Calculated properties

At the harmonic transition-state theory on optB88-vdW//rev-vdW-DF2 level, the reaction MoO2(acac)2* → MoO2(acac)* + acac* on Mo(110) precovered with 4.6 H per nm² (1.75 nm² cell, acac: acetylacetonate) (remark: the same calculation in rev-vdW-DF2 missed its lab check on clean surfaces' barriers; an adsorbed state may be short-lived; the barrier may be too high, as the path starts above the reactants' lowest state; only an estimate, as no saddle converged; may be too fast, as any rise to the separated fragments isn't counted; further bonds break past the saddle) shows a log10 of the forward rate coefficient in s⁻¹ at 200 °C of 2.0, a log10 of the forward rate coefficient in s⁻¹ at 300 °C of 3.9 and a log10 of the forward rate coefficient in s⁻¹ at 400 °C of 5.3.

At the harmonic transition-state theory on RPBE//rev-vdW-DF2 level, the reaction N2H4* → 2 NH2* on Ru(10-15) precovered with 2.2 tmm per nm² (1.35 nm² cell, tmm: trimethylenemethane) (remark: the layer rearranges into a lower form than its reference; the layer has a lower arrangement that the search missed; counts from the reactant's rearranged layer; the search may have missed a lower arrangement of the layer) shows a log10 of the forward rate coefficient in s⁻¹ at 200 °C of 9.0, a log10 of the forward rate coefficient in s⁻¹ at 300 °C of 9.7 and a log10 of the forward rate coefficient in s⁻¹ at 400 °C of 10.3.

According to harmonic transition-state theory on r2SCAN+rVV10//rev-vdW-DF2, the surface reaction H2O2_ads → OOH_ads + H_ads on Rh(111) with 3.0 × 10¹⁴ cm⁻² of preadsorbed PF3 (1.01 nm² cell) (remark: the same calculation in rev-vdW-DF2 missed its lab check on clean surfaces' barriers; only an estimate, as no saddle converged; the slab's lower magnetic state isn't used; further bonds break past the saddle) has a log10 of the forward rate coefficient in s⁻¹ at 200 °C of 9.0, a log10 of the forward rate coefficient in s⁻¹ at 300 °C of 9.5 and a log10 of the forward rate coefficient in s⁻¹ at 400 °C of 9.9.

At the harmonic transition-state theory on RPBE//rev-vdW-DF2 level, the reaction Ir(CH2CHCHCH2)(Cp)* → Ir(cyclo[CCHCHCHCH])(CH2CHCHCH2)* + H* on Ir(100) (remark: the reactant is unbound in this method, so this means little) shows a log10 of the forward rate coefficient in s⁻¹ at 200 °C of 9.5, a log10 of the forward rate coefficient in s⁻¹ at 300 °C of 10.2 and a log10 of the forward rate coefficient in s⁻¹ at 400 °C of 10.6.